According to r2SCAN meta-GGA, the (100) surface of Fe3Ni7 (space group C2/m) (12.4 Å film) has a magnetic moment of 1.46 μB/atom.
According to DFT-LDA, a (100) film of YMnSiN (about 7 Å thick (on the ordered crystal's own axes), with Co for the outermost Mn) has a magnetic moment of 0.27 μB/atom.
At the HSE06+D3(BJ) level, a 2D slab of GdSI (space group Pmmn) (1 layer) shows a magnetic moment of 2.33 μB/atom.
According to DFT (PBEsol), IrFe8 (space group I4/mmm) (remark: doubtful) has a magnetic moment of 0.02 μB/atom.
At the DFT (PBEsol) level, the (001) surface of Ni2Cu (space group C2/c) (4.0 Å film) shows a magnetic moment of 0.39 μB/atom.
At the DFT-LDA level, Fe3Ni4 (space group Immm) shows a magnetic moment of 1.46 μB/atom.
According to DFT (PBEsol), the (10-11) surface of FePt3 (space group P63/mmc) (9.7 Å film) has a magnetic moment of 1.02 μB/atom.
According to HSE06 hybrid DFT, the (101) surface of Ru2CoAl2 (space group I4/mmm) (9.0 Å film) has a magnetic moment of 0.65 μB/atom.
According to LDA (VWN), the (10-10) surface of PrCd2 (space group P6/mmm) (8.8 Å film) has a magnetic moment of 0.98 μB/atom.
At the DFT (PBEsol) level, Co3PtNi2 (space group C2/m) shows a magnetic moment of 1.12 μB/atom.
At the HSE06 hybrid DFT level, the (101) surface of MgSc3Fe2 (space group P4/mmm) (11.9 Å film) shows a magnetic moment of 0.63 μB/atom.
According to r2SCAN+D3(BJ), MoWVSnS8 (space group Cm) has a magnetic moment of 0.10 μB/atom.
At the N12 level, the (110) surface of RuIr4Co3 (space group P4/mmm) (5.6 Å film) shows a magnetic moment of 0.60 μB/atom.
At the HSE06 hybrid DFT level, the (010) surface of Ag2NiGaF8 (space group Cmmm) (11.1 Å film) shows a magnetic moment of 0.08 μB/atom.
According to HSE06 hybrid DFT, CoAg (space group P-3m1) has a magnetic moment of 1.03 μB/atom.
At the HSEsol level, Mg5VO6 (space group C2/m) shows a magnetic moment of 0.25 μB/atom.